First-principles data

| Formula | Space group | System | Theory | Remark | Energy relative to its best terrace site [eV] |
|---|---|---|---|---|---|
| platinum | Fm-3m | adsorbed atomic O on the (111) surface, unreconstructed vicinal (332), close-packed B-type steps (triangular microfacet), terrace width 12.8 Å, one O per 8.3 Å of step length, O at a step site bound to 2 step-edge Pt | RPBE on rescaled PBEsol geometries | not checked against measurements | -0.17 |